Task: estimate the PBEsol at r²SCAN's lattice result for a P–B defect pair (PSi–BSi) in HfSiO$_{4}$ (space group I4$_{1}$/amd) (charge 0, Cs symmetry, local vibrational mode: the 3rd highest of 6, in a phonon gap) (remark: its lab check passed, but had no case like this).
Answer: wave number within the harmonic approximation 820 1/cm

Task: estimate the r²SCAN+rVV10 + transition-state theory with a kT/h prefactor result for a dangling orbital on arsenic back-bonded to two Ga atoms close to where Al$_{2}$O$_{3}$ meets the As-terminated (001) face of GaAs (0.7 Å into the GaAs from interface 1, the upper As-terminated (001) face of GaAs against Al2O3, total charge 0, reaction: among the atoms of As-H + H2O, a step that breaks As-H and O-H and forms As-As, Al-O and H-H) (remark: one path at one site in one model; a more direct path may be much lower; not checked against measurements).
Answer: log10(k$_{f}$/s⁻¹) with zero-point energy correction at 125 °C 10.7, log10(k$_{f}$/s⁻¹) with zero-point energy correction at 400 °C 11.8, log10(k$_{rev}$/s⁻¹) with zero-point energy correction at 125 °C 0.6 and log10(k$_{rev}$/s⁻¹) with zero-point energy correction at 400 °C 5.9

Q: What does optB88-vdW//rev-vdW-DF2 give for the reaction NH3* → NH2* + H* on Rh(211) precovered with 1.7 (Cp) per nm² (1.78 nm² cell) (remark: not checked against measurements; the search may have missed a lower arrangement of the layer)?
A: The reaction energy at infinite separation of the adsorbed species is -0.47 eV.

Task: estimate the r²SCAN+rVV10 result for the reaction C2H4(g) → C2H4* (addition to dangling bonds; one C atom bonds to each site) at two top atoms that face each other across a trough (bare Ge and bare Ge) on otherwise H-covered Si(110) (1.25 nm² cell) (remark: not checked against measurements).
Answer: E$_{ads}$ before reaction (negative = bound) -0.43 eV and reaction energy relative to the separated reactants -2.25 eV

Q: What does PBEsol on HSE06 geometries give for interstitial Ru (Ru$_{i}$) in GaN (gallium nitride) (charge +1, spin 1/2, about Cs symmetry, nucleus: Ru with 6 N at 2.21 to 2.50 Å and 6 Ga at 2.28 to 2.69 Å, part of the defect and with the most spin) (remark: not checked against measurements; this charge is never the stable one)?
A: The C$_{Q}$(¹⁰¹Ru) is -91.6 MHz.

Q: What does HISS give for Al on C's site next to interstitial H in C (space group Fd-3m) (net spin 0 μB at charge 0 and 1 μB at charge -1) (remark: the pair isn't bound at some charges; from an extrapolated curve; such values missed their lab check)?
A: The relaxation energy in charge state -1, from the equilibrium geometry of charge state 0 is 3.33 eV.

Task: estimate the r²SCAN result for an O atom (bonded to 3 In and 1 Ga; 3.18 Å from the defect) at an O vacancy holding two H (charge +2; as one H on metal and a hydroxyl; the missing O was bonded to 3 Ga; nearest metals Ga at 1.9 Å, Ga at 2.2 Å, Ga at 2.3 Å, In at 3.5 Å and Ga at 3.7 Å) in a-In-Ga-O (cation ratio In:Ga = 1:5) (remark: not checked against measurements; a learned potential made the glass; without the cell's charged background, about 0.2 eV higher per unit of positive charge; with the core hole its sign may differ).
Answer: initial-state contribution to the O 1s binding energy shift from the average over O atoms in the defect-free film 0.94 eV and O 1s binding energy shift in the initial-state approximation, relative to the same atom without the defect 0.00 eV

Task: estimate the r²SCAN with half a core hole result for an O atom (neighbours Ga at 1.82 Å (which has 4 O), Ga at 1.94 Å (3 O), Ga at 1.96 Å (5 O); 2.8 Å from the defect) at an O vacancy (charge 0; the missing O was bonded to 3 Ga; nearest metals Ga at 1.5 Å, Ga at 1.7 Å, Ga at 2.7 Å, Zn at 3.1 Å and Zn at 3.2 Å) in a-Ga-Zn-O (cation ratio Ga:Zn = 1:1) (remark: such values missed their lab check; a learned potential made the glass).
Answer: E$_{onset}$(with defect) − E$_{onset}$(without defect) for the same atom's O K-edge absorption -0.62 eV and centre-of-gravity shift of the O K-edge absorption spectrum with respect to the same atom in the defect-free cell -0.18 eV

Task: estimate the rev-vdW-DF2 result for Mn substitution at Mo paired with a neighbouring H adatom, free-standing 2D 2H-MoSe$_{2}$ (remark: such values missed their lab check).
Answer: (-/2-) level relative to the valence band maximum 2.33 eV, (-/2-) level's depth below the conduction band minimum -0.84 eV and defect level ε(-1/-2) with respect to the vacuum level -3.20 eV

Task: estimate the RPBE on r²SCAN+rVV10 geometries result for a tetragonal BaTiO$_{3}$(001) thin film (space group P4mm) with platinum (001) top and bottom electrodes shorted together (17 cation planes, terminated by BaO, fcc Pt lattice-matched to the film, abrupt interfaces, single-domain polarization, all outermost cations at the top interface substituted by Ca, downward polarization (away from the top)) (remark: not checked against measurements).
Answer: top-interface n-type SBH change from its stoichiometric value 0.30 eV

Q: What does HSE06 give for a Zr–Zn defect pair (ZrIn–ZnIn) in bixbyite In$_{2}$O$_{3}$ (charge +1, spin 1/2, on the In site with 6 O at a mean 2.19 Å and the In site with 6 O at a mean 2.19 Å, about C1 symmetry, nucleus: O with 3 In at 2.17 to 2.27 Å, with the most spin)?
A: The principal component of A(¹⁷O) with the smallest absolute value is 75.5 MHz, the principal component of A(¹⁷O) with the second-largest magnitude is 76.1 MHz, the largest-magnitude principal value of the ¹⁷O hyperfine tensor is -294 MHz and the core correction A$_{1c}$ to the ¹⁷O Fermi-contact hyperfine coupling is 107 MHz.

Task: estimate the r²SCAN result for Co solute at the Σ9 (114)[1$\bar{1}$0] STGB in fcc Ir (occupying Ir lattice sites, 3.19 solutes per nm²) (remark: a lower structure may exist).
Answer: shortest cobalt-iridium distance 2.50 Å, d$_{min}$(Co-Co) 2.72 Å, net atomic charge of the Co solute from Bader analysis 0.51 e, Δδ$_{n}$ (normal expansion, relative to clean GB) -0.08 Å and μ(Co solute) 1.81 μ_B

Q: What does HSE06 on r²SCAN geometries give for a Ga atom (bonded to 4 O; 3.72 Å from the defect) at an O vacancy holding two H (charge +2; as one H on metal and a hydroxyl; the missing O was bonded to 1 In, 1 Ga and 1 Zn; nearest metals Zn at 1.9 Å, Ga at 2.1 Å, In at 2.9 Å, Ga at 3.3 Å and Ga at 3.3 Å) in amorphous indium gallium zinc oxide with an atomic ratio of In:Ga:Zn = 1:2:1 (remark: such values missed their lab check; a learned potential made the glass)?
A: The ⁷¹Ga QCC (C_Q) is -13.3 MHz.

Q: What does rev-vdW-DF2 give for an ordered monolayer of the thiol C11H24OS (R-SH → RS* + H*, R = 11-hydroxyundecyl, H* on a surface anion) on clean monoclinic ZrO$_{2}$($\bar{1}$11) (packing density 2.25 molecules/nm², 1 per supercell) (remark: this kind of calculation missed its lab check)?
A: The molecular layer thickness, taken as the vertical distance from the uncoated surface's top atom to the layer's top atom, H not counted is 7.0 Å.

Task: estimate the GGA-PBEsol result for the band of the bend of OH bonded to two Hf (mixed with the symmetric Hf-O stretch of OH bonded to two Hf; the 7th highest in wavenumber of 7 such; one mode per cell) at the reacting site after the step O-HfCl3* + H2O → O-HfCl2(OH)* + HCl (earlier: HfCl4 binds at O-H and loses Cl as HCl) on amorphous HfO$_{2}$ surface carrying 6.7 × 10¹⁴ OH/cm² (1.2 nm² supercell) (remark: not checked against measurements; one small patch, and a learned potential made the glass; the product may have lower forms).
Answer: IR intensity per cell with the field normal to the surface 2.0 km/mol

Q: What does DD-RSH-CAM give for interstitial Co (Co$_{i}$) in C-type Dy$_{2}$O$_{3}$ (remark: a lower state may be missing; this method missed its lab check on levels)?
A: The zero-phonon line energy E$_{ZPL}$ for capture of a hole by the defect with charge +1 is 4.58 eV, the Franck-Condon shift d$_{FC}$ for capture of a hole by a center of charge +1 is 1.23 eV, the emission peak energy for radiative hole capture in charge state +1 is 3.35 eV and the full width at half maximum of the emission band at room temperature for hole capture at charge +1 is 0.69 eV.

Q: What does r²SCAN give for an O atom (neighbours Ga at 1.93 Å (which has 4 O), Ga at 1.94 Å (4 O), Zn at 2.03 Å (4 O), Ga at 2.09 Å (5 O); 3.52 Å from the defect) at an O vacancy holding one H (charge +1; as H on metal; the missing O was bonded to 3 Ga; nearest metals Ga at 1.6 Å, Ga at 2.7 Å, Ga at 3.2 Å, Ga at 3.4 Å and Zn at 3.4 Å) in a-Ga-Zn-O (cation ratio Ga:Zn = 2:1) (remark: not checked against measurements; a learned potential made the glass; without the cell's charged background, about 0.2 eV higher per unit of positive charge; with the core hole its sign may differ)?
A: The initial-state contribution to the O 1s binding energy shift from the average over O atoms in the defect-free film is 0.20 eV and the O 1s binding energy shift in the initial-state approximation, relative to the same atom without the defect is -0.24 eV.

Q: What does GGA-PBEsol give for a 2-atom In cluster on monolayer 1T-SnS2 (lowest form found, unreacted with the surface) (remark: the same calculation in r2SCAN+rVV10 missed its lab check)?
A: The energy released per atom when isolated adatoms aggregate into the cluster (positive if exothermic) is -0.10 eV, the E_(N−1) + E$_{1}$ − E$_{N}$ (adsorbed clusters and isolated adatom) is -0.19 eV and the energy released per atom on forming the adsorbed cluster from free gas-phase atoms (positive if exothermic) is 2.48 eV.

Task: estimate the binary-encounter-Bethe (BEB) theory on G0W0 levels//ωB97X-D3(BJ) result for gaseous Al(CH2SiMe3)Cl2 (name: dichloro(trimethylsilylmethyl)aluminium) (remark: this method missed its lab check).
Answer: maximum total electron-impact ionization cross section 25.3 Å²

Task: estimate the HISS result for a vacancy–La defect pair (VO–LaZr) in HfZrO$_{4}$ (hafnium zirconium oxide) (space group Pc) (1Hf+2Zr-coordinated O site (mean 2.11 Å), net spin polarization 1 μB in the +2 charge state and 0 μB in the +1 charge state).
Answer: ΔQ (+2/+1) 3.30 amu^½ Å and largest single-atom relaxation between charge states +2 and +1 0.18 Å

Task: estimate the harmonic transition-state theory on RPBE//rev-vdW-DF2 result for the reaction MoCp2* → Mo(cyclo[CCHCHCHCH])(Cp)* + H* on Si-terminated hexagonal MoSi2(10-11) (remark: the surface itself rearranges; a lower path, on which other bonds change too, may exist; a much lower path may exist).
Answer: log10 of the rate constant of the forward reaction in s⁻¹ at 200 °C 2.1, log10 of the rate constant of the forward reaction in s⁻¹ at 300 °C 4.3 and log10 of the rate constant of the forward reaction in s⁻¹ at 400 °C 5.8

Task: estimate the r²SCAN+rVV10 result for a Si atom (in Cl2Si; bonded to 2 Cl, and to 2 Ge of the surface) of the adsorbed product of the step SiCl3* → SiCl2* + Cl* (earlier: Si2Cl6 dissociates at its bond to SiCl3; SiCl3 = trichlorosilyl) on bare Ge(100), with buckled dimers (p(2×2)) (coverage 0.78 per nm²) (remark: the product may have lower forms).
Answer: shortest Si-Cl bond distance 2.05 Å, longest Si–Cl bond length 2.08 Å, shortest Si–Ge_surf bond distance 2.45 Å, maximum Si–Ge bond distance to the substrate 2.49 Å and perpendicular height above the outermost heavy atom of the adsorbate-free substrate 1.2 Å

Task: estimate the rev-vdW-DF2 result for Sn single adatom on wurtzite-structure ZnO (10$\bar{1}$0), no adsorbates (without surface reaction) (remark: the same calculation in r2SCAN+rVV10 missed its lab check; rests on an intact structure that is metastable against reacting with the surface; the program warned about an electronic state).
Answer: energy released on adsorbing a free atom from vacuum (positive if exothermic) 2.56 eV

Q: What does r²SCAN+rVV10 give for a C atom (in a molecule with no bond to the surface; bonded to H, N and 2 C; one of 2 alike) of intact adsorbed SiH3(NiPr2) on non-crystalline InGaZnO$_{4}$ carrying 6.9 OH per nm² of surface (adsorption density 0.86 nm⁻²) (remark: one small patch, and a learned potential made the glass; the surface is metastable, as it has a lower form)?
A: The length of the C–H bond is 1.09 Å, the length of the C–N bond is 1.49 Å, the bond distance R(C–C) is 1.53 Å and the perpendicular height above the outermost heavy atom of the adsorbate-free substrate is 0.8 Å.